DFT results

Q: What does HSE06 give for potassium hexahydridoplatinate(IV) (K2PtH6) [Fm-3m, cubic]?
A: The theoretical VBM–CBM gap is 5.06 eV.

Task: estimate the PET-OMat-S (machine-learned potential) result for AuScSSe [Pmm2, orthorhombic] (remark: doubtful: it includes the strain energy of another functional's geometry).
Answer: ΔHf -0.94 eV per atom